Calculated properties

Q: What does transition-state theory on r2SCAN+rVV10 give for the reaction Ca-O + NH3 → Ca-NH2 + H-O of one molecule with one Ca-O bond in amorphous CaMgSi2O6 (at one 2.38 Å bond picked for a low transition state, with the attacked Ca bonded to 5 O, and the leaving O to 1 Si and 3 Ca at angles of 112°, 118° and 136° to the bond) (remark: not checked against measurements; a learned potential made the glass; other bonds change too; no tunnelling or back reaction)?
A: The log10 of the prefactor in s⁻¹ (including the zero-point term, 25 °C) is 14.1, the log10 of the prefactor in s⁻¹ (including the zero-point term, 400 °C) is 13.7 and the log10 of the prefactor in s⁻¹ (including the zero-point term, 900 °C) is 13.7.

Task: estimate the transition-state theory on r2SCAN+rVV10 result for the reaction Si-C + H2S → Si-SH + H-C of one molecule with one Si-C bond in Si₄₂C₁₀O₆₄ model of amorphous silicon oxycarbide containing 9 at.% carbon and no hydrogen (at one 1.94 Å Si–C bond selected for a low transition-state energy, attacked Si coordinated by 3 O and 1 C, leaving C by 4 Si at 106°, 110° and 114° to that bond) (remark: not checked against measurements; the glass is a bond-switching model; no tunnelling or back reaction).
Answer: log10 of the prefactor in s⁻¹ (including the zero-point term, 25 °C) 10.7, log10 of the rate constant in s⁻¹ (once the molecule is beside the bond, 400 °C) -6.0, log10 of the rate per bond in s⁻¹ (in equilibrium with the gas at 1 bar, 400 °C) -8.8, log10 of the prefactor in s⁻¹ (including the zero-point term, 400 °C) 10.5, log10 of the rate constant in s⁻¹ (once the molecule is beside the bond, 900 °C) 1.0 and log10 of the rate per bond in s⁻¹ (in equilibrium with the gas at 1 bar, 900 °C) -3.0

Task: estimate the transition-state theory on r2SCAN+rVV10 result for the reaction S-S + CH3OH → S-OCH3 + H-S of one molecule with one S-S bond in GeS₂ (amorphous) (one bond, 2.06 Å, low-TS site, attacked S: 1 S, 1 Ge, leaving S: 1 S, 1 Ge, at 93° to the bond) (remark: not checked against measurements; a learned potential made the glass; other bonds change too; the highest of 2 saddles; a higher saddle may lie on the way; no tunnelling or back reaction).
Answer: log10 of the prefactor in s⁻¹ (including the zero-point term, 25 °C) 14.5, log10 of the rate constant in s⁻¹ (once the molecule is beside the bond, 400 °C) -4.4, log10 of the rate per bond in s⁻¹ (in equilibrium with the gas at 1 bar, 400 °C) -11.5, log10 of the prefactor in s⁻¹ (including the zero-point term, 400 °C) 13.1, log10 of the rate constant in s⁻¹ (once the molecule is beside the bond, 900 °C) 2.7 and log10 of the rate per bond in s⁻¹ (in equilibrium with the gas at 1 bar, 900 °C) -4.7

Task: estimate the transition-state theory on r2SCAN+rVV10 result for the reaction Si-C + H2S → Si-SH + H-C of one molecule with one Si-C bond in hydrogenated amorphous silicon carbide (a-SiC:H, 42 at.% H, Si₄₀C₄₄H₆₀ cell) (one 1.89 Å Si–C bond selected for low product energy, attacked Si with 4 C neighbours, leaving C with 1 H and 3 Si neighbours at 84°, 113° and 116° to the bond) (remark: not checked against measurements; the glass is a bond-switching model; the highest of 2 saddles; rough, as the saddle's unstable mode wasn't resolved; no tunnelling or back reaction).
Answer: log10 of the prefactor in s⁻¹ (including the zero-point term, 900 °C) 12.6

Task: estimate the transition-state theory on r2SCAN+rVV10 result for the reaction Ga-O + H2S → Ga-SH + H-O of one molecule with one Ga-O bond in amorphous Ga2O3 (at one 2.01 Å bond picked as typical, with the attacked Ga bonded to 6 O, and the leaving O to 3 Ga at angles of 107° and 131° to the bond) (remark: not checked against measurements; a learned potential made the glass; other bonds change too; no tunnelling or back reaction).
Answer: log10 of the prefactor in s⁻¹ (including the zero-point term, 25 °C) 13.5, log10 of the prefactor in s⁻¹ (including the zero-point term, 400 °C) 13.2 and log10 of the prefactor in s⁻¹ (including the zero-point term, 900 °C) 13.1

Task: estimate the transition-state theory on r2SCAN+rVV10 result for the reaction Si-N + H2 → Si-H + H-N of one molecule with one Si-N bond in amorphous Si4O5N2 (at one 1.84 Å bond picked for a low transition state and for a low product, with the attacked Si bonded to 3 O and 1 N, and the leaving N to 3 Si at angles of 110° and 142° to the bond) (remark: not checked against measurements; a learned potential made the glass; no tunnelling or back reaction).
Answer: log10 of the prefactor in s⁻¹ (including the zero-point term, 25 °C) 12.2, log10 of the rate constant in s⁻¹ (once the molecule is beside the bond, 400 °C) 5.3, log10 of the rate per bond in s⁻¹ (in equilibrium with the gas at 1 bar, 400 °C) -3.2, log10 of the prefactor in s⁻¹ (including the zero-point term, 400 °C) 12.1, log10 of the rate constant in s⁻¹ (once the molecule is beside the bond, 900 °C) 8.1 and log10 of the rate per bond in s⁻¹ (in equilibrium with the gas at 1 bar, 900 °C) 1.0

Task: estimate the transition-state theory on r2SCAN+rVV10 result for the reaction As-As + HF → As-F + H-As of one molecule with one As-As bond in As₂Se₃ (amorphous) (at one 2.57 Å bond picked for a low product, with the attacked As bonded to 2 Se and 1 As, and the leaving As to 2 Se and 1 As at angles of 97° and 98° to the bond) (remark: not checked against measurements; a learned potential made the glass; other bonds change too; a higher saddle may lie on the way; no tunnelling or back reaction).
Answer: log10 of the prefactor in s⁻¹ (including the zero-point term, 900 °C) 12.7

Q: What does transition-state theory on r2SCAN+rVV10 give for the reaction Si-C + HBr → Si-Br + H-C of one molecule with one Si-C bond in OSG network (SiCOH) of composition Si₃₂C₁₆O₄₈H₃₂ whose bridging units are 25% CH₂ (single typical site: bond length 1.84 Å, Si under attack with 3 O and 1 C neighbors, departing C with 2 H and 2 Si neighbors and angles to the bond of 110°, 110° and 110°) (remark: not checked against measurements; the glass is a bond-switching model; no tunnelling or back reaction)?
A: The log10 of the prefactor in s⁻¹ (including the zero-point term, 900 °C) is 12.1.

Q: What does transition-state theory on r2SCAN+rVV10 give for the reaction Ge-O + HBr → Ge-Br + H-O of one molecule with one Ge-O bond in GeO₂ (amorphous) (attack at the Ge of one GeO4 unit, 1.75 Å bond taken as typical, leaving O shared by 2 Ge with a bridging angle of 135°) (remark: not checked against measurements; a learned potential made the glass; other bonds change too; the highest of 2 saddles; rough, as the saddle's unstable mode wasn't resolved; the attacked bond doesn't fully break; no tunnelling or back reaction)?
A: The log10 of the prefactor in s⁻¹ (including the zero-point term, 900 °C) is 10.3.

Q: What does transition-state theory on r2SCAN+rVV10 give for the reaction Si-CH3 + H2S → Si-SH + CH4 of one molecule with one Si-CH3 bond in porous OSG (SiCOH) with CH3/Si = 2/3 (Si₂₇C₁₈O₄₅H₅₄ cell) (at one 1.84 Å bond picked as typical, with the attacked Si bonded to O at 1.62, O at 1.62, O at 1.64 and C at 1.84 Å, and the leaving C to H at 1.09, H at 1.09, H at 1.09 and Si at 1.84 Å at angles of 111°, 111° and 111° to the bond) (remark: not checked against measurements; the glass is a bond-switching model; no tunnelling or back reaction)?
A: The log10 of the prefactor in s⁻¹ (including the zero-point term, 25 °C) is 12.7, the log10 of the rate constant in s⁻¹ (once the molecule is beside the bond, 400 °C) is -7.2, the log10 of the rate per bond in s⁻¹ (in equilibrium with the gas at 1 bar, 400 °C) is -11.6, the log10 of the prefactor in s⁻¹ (including the zero-point term, 400 °C) is 12.1, the log10 of the rate constant in s⁻¹ (once the molecule is beside the bond, 900 °C) is 0.9 and the log10 of the rate per bond in s⁻¹ (in equilibrium with the gas at 1 bar, 900 °C) is -4.2.

Task: estimate the transition-state theory on r2SCAN+rVV10 result for the reaction Si-O + HBr → Si-Br + H-O of one molecule with one Si-O bond in amorphous Si₃₆O₇₅H₆ cell representing SiO₂ with one OH per six silicon atoms (attack at the Si of one SiO4 unit, 1.61 Å bond taken as typical, leaving O shared by 2 Si with a bridging angle of 170°) (remark: not checked against measurements; the glass is a bond-switching model; rough, as the saddle's unstable mode wasn't resolved; the attacked bond doesn't fully break; a higher saddle may lie on the way; no tunnelling or back reaction).
Answer: log10 of the prefactor in s⁻¹ (including the zero-point term, 900 °C) 11.3

Q: What does transition-state theory on r2SCAN+rVV10 give for the reaction Sn-O + H2 → Sn-H + H-O of one molecule with one Sn-O bond in SnO₂ (amorphous) (breaking one 1.93 Å bond picked so that both TS and product lie low in energy, where the target Sn has 5 bonds to O and the outgoing O has 2 to Sn meeting at 128°) (remark: not checked against measurements; a learned potential made the glass; reducing the cations instead may be far more favourable; the attacked bond doesn't fully break; no tunnelling or back reaction)?
A: The log10 of the prefactor in s⁻¹ (including the zero-point term, 25 °C) is 14.2, the log10 of the prefactor in s⁻¹ (including the zero-point term, 400 °C) is 13.4 and the log10 of the prefactor in s⁻¹ (including the zero-point term, 900 °C) is 13.2.

Q: What does transition-state theory on r2SCAN+rVV10 give for the reaction Si-O + CH3OH → Si-OCH3 + H-O of one molecule with one Si-O bond in Si₂N₂O (amorphous) (one typical bond, r = 1.61 Å, θ(Si–O–Si) = 114°, nearest neighbors of attacked Si: 3 O and 1 N, of leaving O: 2 Si) (remark: not checked against measurements; a learned potential made the glass; the attacked bond doesn't fully break; no tunnelling or back reaction)?
A: The log10 of the prefactor in s⁻¹ (including the zero-point term, 25 °C) is 14.3, the log10 of the rate constant in s⁻¹ (once the molecule is beside the bond, 400 °C) is -2.0, the log10 of the rate per bond in s⁻¹ (in equilibrium with the gas at 1 bar, 400 °C) is -24.6, the log10 of the prefactor in s⁻¹ (including the zero-point term, 400 °C) is 13.6, the log10 of the rate constant in s⁻¹ (once the molecule is beside the bond, 900 °C) is 4.5 and the log10 of the rate per bond in s⁻¹ (in equilibrium with the gas at 1 bar, 900 °C) is -12.8.

Q: What does transition-state theory on r2SCAN+rVV10 give for the reaction Zn-O + NH3 → Zn-NH2 + H-O of one molecule with one Zn-O bond in Zn₂SiO₄ (amorphous) (single Zn–O bond (2.01 Å) chosen for low TS and product energies, attacked Zn with 4 O neighbours, leaving O with 1 Si and 2 Zn neighbours at angles of 94° and 143° to the bond) (remark: not checked against measurements; a learned potential made the glass; other bonds change too; includes the molecule's move from another atom, where it may react more easily; leaves out any barrier to the bond's final parting; no tunnelling or back reaction)?
A: The log10 of the prefactor in s⁻¹ (including the zero-point term, 25 °C) is 14.1, the log10 of the prefactor in s⁻¹ (including the zero-point term, 400 °C) is 13.1 and the log10 of the prefactor in s⁻¹ (including the zero-point term, 900 °C) is 12.9.

Q: What does transition-state theory on r2SCAN+rVV10 give for the reaction Ge-Se + HCl → Ge-Cl + H-Se of one molecule with one Ge-Se bond in GeSe₂ (amorphous) (attack at the Ge of one GeSe4 unit, 2.36 Å bond taken as typical, leaving Se shared by 2 Ge with a bridging angle of 102°) (remark: not checked against measurements; a learned potential made the glass; no tunnelling or back reaction)?
A: The log10 of the prefactor in s⁻¹ (including the zero-point term, 900 °C) is 13.2.

Q: What does transition-state theory on r2SCAN+rVV10 give for the reaction Al-O + NH3 → Al-NH2 + H-O of one molecule with one Al-O bond in Al₂SiO₅ (amorphous) (one bond selected for low ETS, r = 1.7 Å, CN(attacked Al) = 4 O, CN(leaving O) = 2 Al, θ(Al–O–Al) = 126°) (remark: not checked against measurements; a learned potential made the glass; other bonds change too; includes the molecule's move from another atom, where it may react more easily; the attacked bond doesn't fully break; no tunnelling or back reaction)?
A: The log10 of the prefactor in s⁻¹ (including the zero-point term, 25 °C) is 15.6, the log10 of the prefactor in s⁻¹ (including the zero-point term, 400 °C) is 14.2 and the log10 of the prefactor in s⁻¹ (including the zero-point term, 900 °C) is 13.9.

Q: What does transition-state theory on r2SCAN+rVV10 give for the reaction Ti-O + H2 → Ti-H + H-O of one molecule with one Ti-O bond in SrTiO₃ (amorphous) (at one 1.8 Å bond picked as typical, with the attacked Ti bonded to 4 O, and the leaving O to 1 Ti and 4 Sr at angles of 83°, 86°, 106° and 120° to the bond) (remark: not checked against measurements; a learned potential made the glass; other bonds change too; reducing the cations instead may be far more favourable; the attacked bond doesn't fully break; no tunnelling or back reaction)?
A: The log10 of the prefactor in s⁻¹ (including the zero-point term, 25 °C) is 12.6, the log10 of the prefactor in s⁻¹ (including the zero-point term, 400 °C) is 12.2 and the log10 of the prefactor in s⁻¹ (including the zero-point term, 900 °C) is 12.0.

Task: estimate the transition-state theory on r2SCAN+rVV10 result for the reaction Si-CH3 + H2S → Si-SH + CH4 of one molecule with one Si-CH3 bond in Si₂₂C₂₂O₃₃H₆₆ model of organosilicate glass (SiCOH) with a methyl-to-silicon ratio of 1 (d(Si–C) = 1.84 Å for a single typical bond, Si–O = 1.63, 1.63, 1.63 Å and Si–C = 1.84 Å at the attacked Si, leaving C bound to 3 H and 1 Si at 111°, 111°, 111° to the bond) (remark: not checked against measurements; the glass is a bond-switching model; no tunnelling or back reaction).
Answer: log10 of the prefactor in s⁻¹ (including the zero-point term, 900 °C) 11.6

Q: What does transition-state theory on r2SCAN+rVV10 give for the reaction Si-O + H2S → Si-SH + H-O of one molecule with one Si-O bond in Si₃₀C₁₀O₅₅H₃₀ model of organosilicate glass (SiCOH) with a methyl-to-silicon ratio of 1:3 (at one 1.63 Å bond in a bridge with Si–O–Si angle 151°, chosen for an energetically low product, nearest neighbours 3 O and 1 C for the attacked Si and 2 Si for the leaving O) (remark: not checked against measurements; the glass is a bond-switching model; no tunnelling or back reaction)?
A: The log10 of the prefactor in s⁻¹ (including the zero-point term, 900 °C) is 12.5.